Calculated properties

crystal, space group, theory, result
BiTeF, P63mc, GLLB-SC, computed lowest direct bandgap 2.254 eV
B4Al2PSb5, P3m1, DFT-r2SCAN, DOS within ~0.4 eV of EF 0.117 states/eV per atom